Computed values

With DFT (PBE), we obtain for InAlPSb (space group R3m) a DOS within ~0.2 eV of E<sub>F</sub> of 0.074 states/eV per atom. With vdW-DF-C09, we obtain for BAlSb2 (space group R3m) (-1% biaxial strain in the (0001) plane) a DOS within ~0.2 eV of E<sub>F</sub> of 0.056 states/eV per atom, an E<sub>strain</sub> of 2.126 meV/atom and an average in-plane normal stress (+ tensile, − compressive) of -1.382 GPa. With DFT (PBE), we obtain for B20 MnSi (space group P2<sub>1</sub>3) (+2% uniaxial strain along [110]) a DOS within ~0.2 eV of E<sub>F</sub> of 0.614 states/eV per atom, a spin polarization ratio near the Fermi energy of -55.12 %, a maximum local spin moment of 1.061 μ_B, an E<sub>strain</sub> of 4.583 meV/atom and a uniaxial tensile stress (negative in compression) of 6.525 GPa. Experiment gives unstrained MnSi (B20, P213) an ordered moment of 0.4 μB (for Mn, approximate, helical ordered state). Calculations on Mn6PtNiN2 (space group P4/mmm) with DFT (PBE) yield a DOS within ~0.2 eV of E<sub>F</sub> of 1.140 states/eV per atom. Calculations on Nb<sub>2</sub>S<sub>5</sub> (space group Cmmm) with RPBE yield a DOS within ~0.2 eV of E<sub>F</sub> of 0.574 states/eV per atom. Calculations on Sn3Si3C2 (space group P3m1) (on the lattice of Ge3Si3C2) with DFT-LDA yield a DOS within ~0.2 eV of E<sub>F</sub> of 0.297 states/eV per atom. With PBE+D3(BJ), we obtain for TaSTe (space group R3m) a DOS within ~0.2 eV of E<sub>F</sub> of 0.970 states/eV per atom and a mean Fermi speed of 2.185 10⁵ m/s. With RPBE, we obtain for PtNi3Ge4 (space group P4/mmm) (at 15 GPa) a DOS within ~0.2 eV of E<sub>F</sub> of 0.513 states/eV per atom.